{"compound": "NbSi2", "space_group": "P6222", "system": "H trapped at a vacancy of Si, H next to 1 Si and 1 Nb", "method": "r2SCAN", "ħω_min of the three H normal modes (frozen host) [meV]": 79, "H vibrational energy ħω (middle of three modes, frozen host lattice) [meV]": 140, "energy of the highest of the three local vibrational modes of H in a frozen host lattice [meV]": 152}